First-principles data

According to mBEEF, lithium substituting for copper (LiCu) (site 1 of 2) in BaCu₃O₄ (Cmmm) (doped with 16.7% lithium) has a net μ_spin per cell of 2 Bohr magnetons and a largest local magnetic moment (spin contribution) of 0.564 Bohr magnetons.
According to r2SCAN meta-GGA, RhNiCu₄ (P4/mmm) (remark: without LO-TO splitting) has a highest optical phonon frequency at Γ of 272 cm-1.